Computed values

compound  system  theory  remark  result
D022 Al3Ti(112) / 7.3 F atoms per nm² / D022 Al3Ti(112) junction  bottom to top, close-packed rows parallel, leads twinned  DFT (r2SCAN)  this method missed its lab check; an idealized interface; a lower structure may exist  separation energy per unit area at the weakest plane 1.38 J/m2
amorphous Al2O3 with 7.2 OH per nm²  reaction [C2H3O2]* + AlMe3 → Me* + [C2H3O2]AlMe2* (AlMe3 = trimethylaluminium) at a full inhibitor layer of acetic acid (bound by AcOH + OH* → C2H3O2* + H2O; 5.4 per nm²), 1.11 nm² cell  r2SCAN+rVV10  not checked against measurements; one patch of a glass that a learned potential made; the reference layer relaxed to a lower form; the slab has a lower form  adsorbed-product state energy with respect to the isolated reactants 0.17 eV
a free-standing (-111) film of 6 cation layers cut from monoclinic (P21/c) HfO2  bare, doped with 2 In for Hf and 1 O vacancy per 44 Å² cell, dopants in the outermost cation layer  LDA on r2SCAN+rVV10 geometries  the same calculation in r2SCAN+rVV10 missed its lab check  segregation energy from the film's middle (negative if favorable) -1.029 eV per In
CH3N(CH)NH2(a) → CH3NCH(a) + NH2(a) on the nickel (111) surface  -  optB88-vdW//rev-vdW-DF2  the same calculation in rev-vdW-DF2 missed its lab check  activation energy from the adsorbed reactant 0.30 eV